| compound | system | functional | remark | result |
|---|---|---|---|---|
| clean TiN(100) surface | reaction Ru(tmm)(CO)3 → Ru(tmm)(CO)2* + CO* (Ru(tmm)(CO)3 = tricarbonyl(trimethylenemethane)ruthenium) at a full inhibitor layer of 1,2-ethanedithiol (bound by ethanedithiol → C2H5S2* + ½ H2; 3.4 per nm²), surface cell area 1.78 nm² | r2SCAN+rVV10 | not checked against measurements; an unconfirmed saddle; the reference layer relaxed to a lower form | E_TS relative to the separated reactants 1.26 eV; shift of the transition-state energy by the inhibitor, inhibited less uninhibited surface, each at its best site 2.03 eV |
| amorphous HfO₂ with 6.7×10¹⁴ OH/cm² | reaction OH* + OctPO3H2 → C8H18O3P* + H2O (with further changes of bonds; OctPO3H2 = octylphosphonic acid), surface cell area 2.39 nm² | r2SCAN+rVV10 | one patch of a glass that a learned potential made; other bonds change too | d(Hf–O) of the new bond in the product 2.06 Å |
| amorphous SiO₂ with 4.1×10¹⁴ OH/cm² | reaction Si(OH)(OtBu)3 → C12H27O4Si* + H* (by O-H scission; Si(OH)(OtBu)3 = tris(tert-butoxy)(hydroxy)silane) at a full inhibitor layer of (dimethylamino)trimethylsilane (bound by SiMe3(NMe2) + H* → SiC3H9* + C2H7N; 2.8 per nm²), less one molecule per cell,, surface cell area 1.45 nm² | optB88-vdW//r2SCAN+rVV10 | not checked against measurements; one patch of a glass that a learned potential made; the slab has a lower form | E_TS relative to the separated reactants 0.45 eV; E_a from the adsorbed state 1.75 eV; shift of the transition-state energy by the inhibitor, inhibited less uninhibited surface, each at its best site 0.99 eV; E(adsorbed products) − E(separated reactants) -1.26 eV |
| clean (110) surface of tungsten | tetraisopropoxohafnium adsorbed on a full inhibitor layer of aniline (bound by aniline → C6H6N* + ½ H2; 2.7 per nm²), at a gas pressure of 10 Pa, in a 1.48 nm² simulation cell | transition-state theory on r2SCAN+rVV10 | not checked against measurements; with estimated vibrations | log₁₀ of the equilibrium fractional surface coverage of the undissociated molecule at 250 °C, reactions excluded -3.6 |
| clean (0001) surface of ruthenium | reaction Si(OH)(OtBu)3 → Si(OH)(OtBu)2* + OtBu* (Si(OH)(OtBu)3 = tris(tert-butoxy)(hydroxy)silane) at a full inhibitor layer of butanethiol (bound by BuSH → C4H9S* + ½ H2; 5.7 per nm²), surface cell area 1.57 nm² | r2SCAN+rVV10 | not checked against measurements; a surface atom is drawn up, over an unknown barrier; from a constrained structure, not a true saddle | E_TS relative to the separated reactants 6.89 eV; E_a from the adsorbed state 7.64 eV; shift of the transition-state energy by the inhibitor, inhibited less uninhibited surface, each at its best site 8.32 eV |
| clean (111) surface of copper | tricarbonyl(trimethylenemethane)ruthenium adsorbed on a full inhibitor layer of hexafluoroacetylacetone (enol) (bound by Hhfac → C5HO2F6* + ½ H2; 2.7 per nm²), less one molecule per cell,, surface cell area 1.48 nm² | transition-state theory on r2SCAN+rVV10 | not checked against measurements; the inhibitors move aside, over an unknown barrier; with estimated vibrations | log₁₀ of the Arrhenius prefactor for desorption of the intact molecule, in s⁻¹, at 250 °C 18.1; log10 of the molecular desorption rate constant in s⁻¹ at 150 °C 2.8; log10 of the molecular desorption rate constant in s⁻¹ at 250 °C 5.7; log10 of the molecular desorption rate constant in s⁻¹ at 350 °C 7.7 |